First-principles data

[ωB97M-V/SMD//B3LYP-D4] first intermediate in the aqueous cleavage of the Si-Ge bond of SiH(OH)2-GeH3 (a cluster model of SiGe) by HF2⁻ with NH4⁺, 3 further explicit waters, etchant at 1 mol/L, its parts already together, associative path; at this point: adduct: Si-Ge Wiberg bond order (bond to the leaving group) = 0.89, intrinsic atomic orbital charge on the central Si = 1.30 e, intrinsic atomic orbital charge on the leaving Ge = 0.12 e, Si-F Wiberg bond order (new bond) = 0.41
[ωB97M-V/SMD//B3LYP-D4] the second transition state in the aqueous oxidation of the Si-Ge bond of Si(OH)3-GeH3 (a cluster model of SiGe) by H2SO5, 3 further explicit waters, etchant at 1 mol/L, its parts already together, multistep oxidation; at this point: Ge-O forms, Si-Ge breaks, O-O breaks and 2 H transfers: Si-Ge Wiberg bond order (bond to the leaving group) = 0.69, intrinsic atomic orbital charge on the central Si = 1.61 e, intrinsic atomic orbital charge on the leaving Ge = 0.18 e
[ωB97M-V/SMD//B3LYP-D4] second transition state in the aqueous oxidation of the Si-Ge bond of SiH(OH)2-GeH3 (a cluster model of SiGe) by H2SO5, 3 further explicit waters, etchant at 1 mol/L, its parts already together, multistep oxidation; at this point: H transfer: Si-Ge Wiberg bond order (bond to the leaving group) = 0.90, intrinsic atomic orbital charge on the central Si = 1.23 e, intrinsic atomic orbital charge on the leaving Ge = 0.18 e
[ωB97M-V/SMD//B3LYP-D4] second transition state for Si–Ge bond breaking in SiGe wet etching by aqueous HF with H3O⁺ (cluster model SiH(GeH3)(OH)-GeH3), 3 further explicit waters, etchant at 1 mol/L, its parts already together, associative path; at this point: Si-Ge breaks and 2 H transfers: Si-Ge Wiberg bond order (bond to the leaving group) = 0.30, intrinsic atomic orbital charge on the central Si = 1.20 e, intrinsic atomic orbital charge on the leaving Ge = -0.31 e